Calculated properties

With DFT-r2SCAN, we obtain for the nitrogen-oxygen pair (N_i–O_i) in Si (total spin moment of 0 μB in the +1 charge state and 1 μB in the 0 charge state) (remark: one charge is never the lowest (negative U); one vibration describes it poorly; from an extrapolated curve; such values missed their lab check) an electron–phonon coupling strength (Huang–Rhys factor) in charge state 0, from the geometry of charge state +1 of 12.
With r2SCAN with half a core hole, we obtain for an O atom (neighbours Zn at 1.99 Å (which has 4 O), In at 2.04 Å (4 O), In at 2.10 Å (5 O); 2.31 Å from the defect) at an O vacancy (charge +2; the missing O was bonded to 2 In, 1 Ga and 1 Zn; nearest metals In at 2.3 Å, Zn at 2.4 Å, In at 2.4 Å, Ga at 2.7 Å and Zn at 3.2 Å) in InGaZnO4 (amorphous, quench rate = 3 K/ps) (1 eV line broadening, absolute energy scale set by the measured peak of ZnO) (remark: such values missed their lab check; a learned potential made the glass) a leading-edge position of the O K-edge XAS at σ_abs = 0.25 Mb of 530.35 eV, a center of gravity of the O K-edge absorption from 528 to 548 eV of 538.10 eV, an energy of the 1st of 4 peaks in the oxygen K-edge X-ray absorption spectrum of 532.8 eV, an O K-edge absorption peak energy (2nd of 4 peaks) of 535.2 eV, a hν at O K-edge XAS peak 3 of 4 of 537.9 eV and an O K-edge XAS peak position (4th of 4 peaks) of 542.6 eV.
With PBE0-D3(BJ)//ωB97X-D3(BJ), we obtain for the gas-phase oxidative addition Ru(acac)2(CO) + N2H4 → Ru(acac)2(NH2)2(CO) (acac: acetylacetonate) (remark: the same calculation in ωB97M-V missed its lab check on activation energies; spin-contaminated) a relative enthalpy ΔH of the singlet TS in step 1 of 2 at 298 K (separated reactants as zero) of 24.3 kJ/mol.
With PW6B95-D3(BJ)//ωB97X-D3(BJ), we obtain for the homogeneous gas-phase protolytic reaction between BH(CH3)2 and H2 producing BH2CH3 and CH4 a ΔH of reaction at 298 K of -3.4 kJ/mol.